Computed values

formula  space group  system  theory  remark  result  observed
ordered Ca$_{3}$Si$_{0.5}$Ge$_{0.5}$O  Imm2  -  DFT-LDA  doubtful: it includes the strain energy of another functional's geometry  formation energy -1.7 eV per atom  -
Fe$_{2}$Co$_{3}$Pt$_{3}$  P$\bar{4}$m2  -  DFT (PBEsol)  -  density of states within about 0.2 eV of the Fermi level 0.837 states/eV per atom; spin polarisation near the Fermi level -53.20 %; largest spin moment on one atom 3.013 μB  -
KLaHf2O6  P4/mmm  at 1.5 GPa  MACE-MPA-0+D3(BJ) (machine-learned potential)  -  volume 14 Å³ per atom  -
rock-salt zinc(II) oxide  -  -  DFT (r2SCAN)  -  elastic Debye temperature 499.6 K  ZnO (P63mc): Debye temperature = 416 K
layered LCO  -  -  hybrid DFT (HSE06)  -  calculated smallest direct gap 4.085 eV  -
ordered Sc$_{0.25}$Al$_{0.75}$N  Cm  +2% (100) biaxial strain, out-of-plane dimension fixed  vdW-DF2  doubtful  mean electron effective mass 0.34 electron masses  -
WMoO6  P4cc  +2% biaxial strain in the (110) plane, other dimensions held  DFT (PBEsol)  doubtful  mean electron effective mass 0.24 electron masses  -
YSi2TaO8  I-4m2  -  DFT (PBEsol)  -  bulk modulus 215 GPa  -
Ba2CaOsO6  Fm-3m  -  DFT (PBE)  -  lattice constant a 8.441 Å; density 6.637 g/cm³; mean distance to the nearest neighbour 2.185 Å; shortest distance from Ca to its first shell of neighbours 2.278 Å; longest distance from Ca to its first shell of neighbours 2.278 Å  a = 8.319 Å (double perovskite)
CaTaSbO6  F-43m  -  DFT (PBEsol)  doubtful  hole mass (harmonic mean over directions) 1.418 m_e  -
TaTiSi$_{4}$  Amm2  -  PET-OMat-S (machine-learned potential)  -  formation energy -0.4 eV per atom  -
C15 CaAl$_{2}$  Fd$\bar{3}$m  -  PET-OMAD-S (machine-learned potential)  -  formation energy -0.3 eV per atom  formation enthalpy = -100 kJ/mol